Computed values

α-cristobalite SiO2(101) with 4.9 single silanols per nm², O atom (in a molecule with no bond to the surface; bonded to H and C; donating an H bond to O) of intact adsorbed EtCOOH, coverage 0.61 per nm²
functional: PBEsol ΔSCF on r2SCAN+rVV10 geometries
remark: its lab check passed, but had no case like this
O 1s binding energy (referenced to the vacuum level of the adsorbate-free surface, calibrated to one measured line): 539.29 eV
ΔEB(O 1s) relative to the substrate line: 1.35 eV